Simulation summary

VTa2C3 [P-3m1] / PET-OMat-S (machine-learned potential) / stiffness matrix element C44 216.3 GPa / ν_VRH 0.239 / longitudinal wave velocity of the polycrystalline aggregate 6.819 km/s / aggregate shear-wave velocity V_S 3.994 km/s / Θ_D (elastic) 601.5 K